Calculations on a Ga substitutional on Ge (site 5 of 5) in Sn$_{3}$Ge$_{5}$SeTe$_{7}$ (space group P1) (1 in 10) with PBEsol yield a calculated energy of the lowest unoccupied state relative to the highest occupied state of 0.000 eV and a calculated largest gap near E$_{F}$ of 0.254 eV.
Calculations on SiO2 (space group C2/m) with PBEsol yield a formation energy per atom of -2.84 eV per atom. When SiO2 (amorphous, glass) is measured, the formation enthalpy is -903.49 kJ/mol, or -3.1213 eV/atom.
With DD-RSH-CAM, we obtain for a neutral Al-on-S antisite (site 2 of 3) in Li5AlS4 (space group P21/m) (40-atom cell) (remark: doubtful) a calculated largest gap near E$_{F}$ of 2.123 eV.
With r²SCAN+D3(BJ), we obtain for a Se substitutional on S in BSF (space group P2$_{1}$/m) (1 in 16) a unit-cell edge length a of 4.959 Å, a b-axis length of 3.080 Å, a c of 6.016 Å, a mean dopant–neighbour distance over the 3 closest atoms of 2.107 Å and a ΔV/V (per-atom volumes) of 1.060 %.
With r²SCAN, we obtain for a Pt substitutional on Fe in FeGa$_{3}$ (space group P4$_{2}$/mnm) (1 in 8) (remark: doubtful) a unit-cell edge length a of 6.240 Å, a c of 6.538 Å, a mean dopant–neighbour distance over the 9 closest atoms of 2.580 Å and a ΔV/V (per-atom volumes) of 2.447 %.
Calculations on Ca$_{2}$Cr$_{3}$O$_{8}$ (space group C2/m) with PET-OMat-S (machine-learned potential) yield a volume of 12.2 Å^3/atom.
With r²SCAN, we obtain for Mg$_{5}$PbNb$_{2}$Ir$_{8}$ (space group Cmmm) (middle pair) (remark: doubtful) an E(pair) − E(isolated defects) of 0.611 eV.
Calculations on a Ti substitutional on Nb in NbPd$_{3}$Zn$_{2}$ (space group P4/mmm) (1 in 4) with r²SCAN yield a unit-cell edge length a of 2.862 Å, a c of 10.68 Å, a mean dopant–neighbour distance over the 12 closest atoms of 2.829 Å and a ΔV/V (per-atom volumes) of -0.476 %.
With HSE06+D3(BJ), we obtain for Zn substituting for In (site 3 of 8) in In8Te2Se3S3 (space group Pm) (1 in 16) a calculated largest gap near E$_{F}$ of 0.969 eV and a calculated energy of the lowest unoccupied state relative to the highest occupied state of 0.000 eV.
With r²SCAN, we obtain for Na$_{3}$Ba$_{3}$SbBi$_{2}$ (space group P$\bar{6}$2m) a compression modulus of 26 GPa.
With r²SCAN, we obtain for the (100) facet of ScAgGa (space group Immm) (6.7 Å film) a density of states N(E) averaged over approximately E$_{F}$ ± 0.2 eV of 0.922 states/eV per atom.
With BEEF-vdW, we obtain for a Zn substitutional on Al in CoAl$_{2}$ (space group P4/mmm) (1 in 16) a density of states N(E) averaged over approximately E$_{F}$ ± 0.4 eV of 0.439 states/eV per atom.
Calculations on the (100) facet of In$_{2}$AlNAs$_{2}$ (space group I$\bar{4}$m2) (5.9 Å film) with optPBE-vdW (remark: doubtful: the gap is so narrow that the bands may be crossed or inverted) yield a calculated minimum direct band gap of 0.026 eV.
With r²SCAN+D3(BJ)-ATM, we obtain for the (100) facet of AgIn$_{2}$AsSe$_{2}$ (space group I$\bar{4}$m2) (10.7 Å film) a calculated energy gap of 0.00 eV.
Calculations on neutral Li on the vanadium site in LiVO$_{2}$ (space group I4$_{1}$/amd) (32-atom cell, from the pure elements) with PBEsol yield a formation enthalpy of -0.42 eV.
With HSE06+D3, we obtain for a sheet of LiYI4 (space group P2/m) (1 layer) a calculated energy gap of 3.28 eV.
Calculations on a slab model of the (100) surface of TiNiSi$_{2}$ (about 11 Å thick (on the ordered crystal's own axes), with Zr for the outermost Ti) with rev-vdW-DF2 yield a density of states N(E) averaged over approximately E$_{F}$ ± 0.2 eV of 0.711 states/eV per atom.
With PBEsol, we obtain for the (110) surface of La2InGa (space group P4/mmm) (5.4 Å film) a surface energy per unit area of 0.88 J/m^2.
With r²SCAN+SOC, we obtain for MgRhPdZn (space group F$\bar{4}$3m) a density of states N(E) averaged over approximately E$_{F}$ ± 0.4 eV of 0.290 states/eV per atom.
With PBEsol, we obtain for Fe2PtPdNi8 (space group P4/mmm) a density of states N(E) averaged over approximately E$_{F}$ ± 0.4 eV of 1.038 states/eV per atom, a spin polarization near E$_{F}$ of -44.58 % and a max. atomic spin moment m$_{s}$ of 2.869 Bohr magnetons.
With r²SCAN, we obtain for Cl substituting for Se in Pd5HgSe (space group P4/mmm) (1 in 4) a unit-cell edge length a of 4.033 Å, a c of 7.159 Å, a mean dopant–neighbour distance over the 8 closest atoms of 2.587 Å and a ΔV/V (per-atom volumes) of 0.362 %.
Calculations on the (010) facet of AgBi$_{2}$S$_{3}$F (space group P2$_{1}$/m) (3.9 Å film) with PBEsol yield an ionization potential of 5.48 eV.
With HSE06, we obtain for As substituting for Si (3-fold site) in Hf2Ni2Si3 (space group P21/m) (1 in 12) an energy of substitution of 0.74 eV.
Calculations on a neutral Sb vacancy defect (4-fold site) in K$_{2}$NaInSb$_{2}$ (space group Cmce) (24-atom cell) with r²SCAN yield a mean radial shift ⟨Δr⟩ of the defect's first neighbours (negative if inward) of -0.112 Å and a largest atomic shift in the host crystal of 0.182 Å.
With CHGNet 0.3.0 (machine-learned potential), we obtain for Mg4Al2Ta2SeN7 (space group P1) (far pair) (remark: doubtful) an E(pair) − E(isolated defects) of -0.054 eV.
Calculations on a Cu substitutional on Au in AuGeAs$_{2}$ (space group I$\bar{4}$2d) (1 in 8) with MACE-MPA-0 (machine-learned potential) yield an energy of substitution of -0.10 eV.
With PBEsol, we obtain for a neutral S vacancy (site 1 of 3) in Ba2SiS4 (space group P21/m) (28-atom cell, from the pure elements) a formation enthalpy of 2.88 eV.
With r²SCAN, we obtain for CdAs$_{4}$ (space group P2$_{1}$/c) a unit-cell edge length a of 5.495 Å, a b-axis length of 5.552 Å and a c of 8.134 Å.
With HSE06, we obtain for neutral H at an interstitial site in Mg$_{2}$CdO$_{3}$ (space group Cc) (36-atom cell) a calculated largest gap near E$_{F}$ of 2.891 eV and a calculated energy of the lowest unoccupied state relative to the highest occupied state of 0.000 eV.
With PBEsol+U+SOC, we obtain for a Rh substitutional on Y in A-type Y$_{2}$O$_{3}$ (space group P$\bar{3}$m1) (1 in 12) a calculated largest gap near E$_{F}$ of 1.730 eV and a calculated energy of the lowest unoccupied state relative to the highest occupied state of 1.730 eV. Measurements on undoped Y2O3 (Ia-3) find a band gap of 5.6 eV (approximate value).
With r²SCAN, we obtain for a slab model of the (100) surface of Ru$_{4}$Ir$_{4}$Co (about 8 Å thick (on the ordered crystal's own axes), with Cu for the outermost Ir) a calculated energy gap of 0.00 eV.
With LDA, we obtain for marcasite-type RuN$_{2}$ a calculated energy gap of 0.00 eV.